Computed values

Calculations on Mg3Y4Sn in R-3m with N12-SX yield a DOS within ~0.2 eV of E_F of 0.541 states/eV per atom.

Calculations on Ti2V4Pd3 in Fmm2 (shear strain of +1.5% between the [010] and [001] directions) with vdW-DF2 yield a DOS within ~0.2 eV of E_F of 1.552 states/eV per atom, an E_strain of 0.758 meV/atom and a shear stress τ of 1.007 GPa.